Simulation summary

Calculations on HCHO adsorbed on Ir(111) precovered with 3.9 CH per nm² (1.03 nm² cell) with rev-vdW-DF2 yield a shortest bond from adsorbate C to surface Ir of 2.16 Å, a shortest bond from adsorbate O to surface Ir of 2.00 Å, a longest C-H bond length within the adsorbate of 1.11 Å and a C-O bond length within the adsorbate of 1.38 Å.